{"formula": "rhombohedral Sc6YBiO12", "sg": "No. 148", "xc": "MACE-MPA-0 (machine-learned potential)", "remark": "without LO-TO splitting", "highest Γ-point phonon frequency [cm-1]": 582}
{"formula": "monoclinic CuHgInTe3", "sg": "No. 8", "xc": "SCAN+rVV10", "remark": "doubtful: it includes the strain energy of another functional's geometry", "formation enthalpy [eV atom⁻¹]": -0.2}